First-principles data

According to r²SCAN, the (111) face of InNbRu2 (No. 225) (terminated by In over Ru) has a work function Φ of 4.69 eV.

According to r2SCAN+rVV10, the (011) face of SnCu2Te3 (No. 44) (terminated by Te over Sn) has a work function Φ of 5.27 eV.

At the r²SCAN level, the (103) face of Al5Ni2Ba (No. 71) (terminated by Ni over BaAl5) shows a work function Φ of 3.45 eV.

According to r²SCAN, the (0001) face of Ag4Mg2ScY (No. 166) (terminated by half a plane of Ag over Mg) has a work function Φ of 3.61 eV.